Computed values

At the r²SCAN+rVV10 level, YBe₂ (P6/mmm) shows a net magnetic moment μ of 0.0 Bohr magnetons per atom.
According to DFT (r2SCAN), YNi₄Zn (F4̄3m) has a net magnetic moment μ of 0.0 Bohr magnetons per atom.
At the DFT (r2SCAN) level, Pt2Te (P63/mmc) shows a net magnetic moment μ of 0.0 Bohr magnetons per atom.
At the r²SCANh level, Ag₁₅InAl₁₆Se₂₄S₈ (P1) shows a net magnetic moment μ of 0.0 Bohr magnetons per atom.